According to PBEsol ΔSCF on r²SCAN+rVV10 geometries, a C atom (in C6H16NSi; bonded to H, 2 C and N; one of 2 alike) of reacted SiH3(NiPr2) (split into C6H16NSi (on Al and O) and H (on Al)) on bare (0001) surface of α-Al<sub>2</sub>O<sub>3</sub> (coverage 0.73 per nm²) (remark: not checked against measurements; other products may be lower) has a core-level C 1s binding-energy shift (relative to C bonded to H, N and 2 C in gaseous SiH3(NiPr2)) of -0.07 eV.

At the PBEsol ΔSCF on r²SCAN+rVV10 geometries level, a C atom (bonded to O and 2 C, and to C of the surface; one of 2 alike) of intact adsorbed acetylacetone (enol) on unterminated 4H-SiC(11-20) surface (coverage 0.93 per nm²) (remark: not checked against measurements; at best metastable, as a reacted form is lower) shows a C 1s core-level shift (CLS) vs. C bonded to O and 2 C in gas-phase Hacac (C–O 1.25 Å, C–C 1.43–1.50 Å) of -0.92 eV.